Computed values

Within r²SCAN, shandite-type Rh3Pb2Se2 is found to have an energy of formation of -0.39 eV/atom.

Within PBE, ordered Cd0.25Zn0.75Se0.25S0.25Te0.5 in Cm is found to have an energy of formation of -0.55 eV/atom.

Within PBE, Na2PbNP in P4/mmm is found to have an energy of formation of 0.32 eV/atom.

Within r²SCAN, GeHf5N8 in Pm (remark: doubtful: it includes the strain energy of another functional's geometry) is found to have an energy of formation of -1.42 eV/atom.

Within PBEsol, MnZnTe2 in R3m (remark: not the ground state) is found to have an energy of formation of -0.11 eV/atom.

ordered Sn0.375Ge0.625 in P3m1 was studied in PBE, where its energy of formation equals 0.09 eV/atom.

Within SCAN, VTiCN in R3m (remark: doubtful: it includes the strain energy of another functional's geometry) is found to have an energy of formation of -1.22 eV/atom.

Cd3STe2 in I-4m2 was studied in LDA (remark: doubtful: it includes the strain energy of another functional's geometry), where its energy of formation equals -0.40 eV/atom.

NbW in R-3m was studied in PBEsol, where its energy of formation equals 0.43 eV/atom.

Within PBE, GeSiC in P3m1 (remark: doubtful: it includes the strain energy of another functional's geometry) is found to have an energy of formation of 0.41 eV/atom.

Within PBEsol, ordered Cd0.5Hg0.5Se0.5Te0.5 in P3m1 is found to have an energy of formation of -0.28 eV/atom.

Within optB88-vdW, PbSi5C2Ge4 in Pm (remark: doubtful: it relaxed to a cell whose proportions differ from the given one's by over 8%) is found to have an energy of formation of 0.31 eV/atom.